Computed values

With TASK, we obtain for Cd3STe4Zn2 (Cm) (under 2 GPa) a computed smallest direct gap of 2.105 eV.
With HISS, we obtain for Ti2CoPd2Si4 (P-3m1) (-0.8% uniaxial strain along [11-20]) a density of states within about 0.2 eV of the Fermi level of 0.406 states/eV per atom, an energy relative to the unstrained cell of 0.251 meV/atom and a uniaxial stress, positive in tension of -0.681 GPa.
With r²SCAN, we obtain for PtPd3Fe4 (I4/mmm) (spins ferromagnetic) a density of states within about 0.4 eV of the Fermi level of 0.597 states/eV per atom, a spin polarisation near the Fermi level of -54.03 % and a largest spin moment on one atom of 3.147 μB.
Calculations on Co6Mn (C2/m) with SevenNet-l3i5 (machine-learned potential) yield a shear modulus (Hill average) of 80.17 GPa, a Young's modulus (Hill average) of 178.2 GPa, a Poisson's ratio (Hill average) of 0.111, a longitudinal speed of sound in a polycrystal of 4.513 km/s, a transverse speed of sound in a polycrystal of 2.985 km/s and an elastic Debye temperature of 440.3 K.
Calculations on Cl2O2Se (Fdd2) (under 4 GPa) with BLYP+D3(BJ) (remark: doubtful: it relaxed to a cell whose proportions differ from the given one's by over 8%) yield a volume of 18.5 Å³ per atom.
With GGA-PBEsol, we obtain for Ag2AlGaO4 (R-3m) a volume of 11.4 Å³ per atom.
Calculations on Ag2Bi2ZrO4Se2 (I4/mmm) (+0.75% biaxial strain in the (001) plane) with mBJ yield a hole mass (harmonic mean over directions) of 0.705 m_e.
Calculations on Co3Ni5 (I-4m2) with GGA-PBEsol yield a density of states within about 0.2 eV of the Fermi level of 1.207 states/eV per atom, a spin polarisation near the Fermi level of -76.64 %, a shear modulus (Hill average) of 116.7 GPa, a Young's modulus (Hill average) of 300.2 GPa, an elastic constant C11 of 327.8 GPa and an elastic constant C12 of 179.2 GPa.